DFT results

| formula | symmetry | system | theory | remark | vacuum work function [eV] |
|---|---|---|---|---|---|
| Sn$_8$AgPd$_2$ | C2/m | (100) slab, film thickness 8.2 Å | TM | - | 4.2 |
| NiTa$_2$S$_4$ | P$\bar{3}$m1 | two-dimensional crystal, 1L nanosheet | DFT (LDA) | - | 5.8 |
| Ti$_5$S$_4$ | I4/m | (110) slab, film thickness 6.6 Å | DFT (r2SCAN) | - | 3.5 |
| AuZr$_4$Ge | P4/mcc | (101) slab, film thickness 6.3 Å | DFT (PBEsol) | - | 3.6 |
| Ni$_2$MoSi$_2$ | P4/mbm | (100) slab, film thickness 6.7 Å | DFT (LDA) | - | 5.4 |
| Ni$_2$TiSi$_6$ | P$\bar{3}$m1 | (10$\bar{1}$0) slab, film thickness 9.6 Å | DFT (PBEsol) | - | 4.9 |
| Zn$_4$Ca$_3$ | Immm | (010) slab, film thickness 6.6 Å | DFT (r2SCAN) | - | 3.1 |
| Ca3NiIn3Ge2 | P-62m | (10-10) surface, 6.3 Å film | SG4 | - | 3.4 |
| AlGeTe$_3$ | - | two-dimensional crystal | hybrid DFT (HSE06) | - | 5.4 |
| CuPd$_2$Pt$_3$ | P$\bar{3}$m1 | (10$\bar{1}$0) slab, film thickness 9.4 Å | DFT (PBEsol) | - | 5.3 |
| Cr$_5$W | C2/m | (100) slab, film thickness 8.6 Å | DFT (PBEsol) | - | 4.3 |
| ordered Zr$_{0.75}$Ti$_{0.25}$N | I4/mmm | (100) slab, film thickness 9.0 Å | DFT (PBEsol) | - | 2.3 |
| NbZr$_3$Hf | P$\bar{1}$ | (010) slab, film thickness 7.0 Å | v2-sregTM | - | 3.8 |
| AlZnPtRu | F$\bar{4}$3m | (110) slab, film thickness 8.5 Å | hybrid DFT (HSE06) | - | 4.7 |
| CuSr$_2$Ba | R$\bar{3}$m | (11$\bar{2}$0) slab, film thickness 8.7 Å | DFT (PBEsol) | - | 2.6 |
| CoPdNi4 | P3m1 | (11-20) surface, 5.1 Å film | DFT (PBEsol) | - | 4.6 |
| SnZr$_4$C$_2$Se | P$\bar{6}$m2 | (11$\bar{2}$0) slab, film thickness 6.8 Å | hybrid DFT (HSE06) | - | 3.2 |
| Sn$_2$Ca$_6$O | P$\bar{3}$m1 | (10$\bar{1}$1) slab, film thickness 12.3 Å | hybrid DFT (HSE06) | - | 3.1 |
| Pd$_2$ZrSr | P4/mmm | (110) slab, film thickness 7.2 Å | DFT (LDA) | doubtful | 2.5 |
| MgLaGa2Al | I-4m2 | (100) surface, 4.3 Å film | DFT (PBEsol) | - | 3.7 |
| L12 Pd$_3$V | - | (111) slab, film thickness 6.6 Å | r²SCAN+rVV10 | - | 4.8 |
| Ir$_2$Lu$_5$ | C2/c | (001) slab, film thickness 3.5 Å | HISS | - | 2.6 |
| GaAu$_2$Mn | Fm$\bar{3}$m | (110) slab, film thickness 8.9 Å | hybrid DFT (HSE06) | - | 4.6 |
| ordered CoGa$_{0.2}$Al$_{0.8}$ | P4/mmm | (110) slab, film thickness 8.0 Å | DFT (PBEsol) | - | 5.0 |
| Al$_2$NiPd$_6$ | - | (001) slab, ~12 Å thick ({110} of the parent tetragonal lattice), outermost Al replaced by Mg | DFT (PBEsol) | - | 4.5 |
| triniobium octabromide (Nb$_3$Br$_8$) | - | neutral Br monovacancy (site 3 of 4) in a sheet, periodic cell with 33 atoms | rev-vdW-DF2 | doubtful | 4.6 |
| Y6SiTe3S2 | C2/m | (010) surface, 12.2 Å film | r²SCAN+SOC | - | 2.7 |
| molybdenum diarsenide (MoAs$_2$) | C2/m | (110) slab, film thickness 12.1 Å | DFT (LDA) | - | 5.0 |
| SrCoZnP | P4/nmm | (101) surface, 3.5 Å film | DFT (PBEsol) | - | 4.2 |
| NdNaO$_2$ | I4$_1$/amd | (001) slab, film thickness 5.3 Å | PBEsol+SOC | - | 2.3 |
| GaFe$_4$Ti$_5$ | P4/mmm | (101) slab, film thickness 5.7 Å | DFT (LDA) | - | 3.9 |
| Zr2RuGe2 | P4/mbm | (100) surface, 12.9 Å film | DFT (r2SCAN) | - | 4.0 |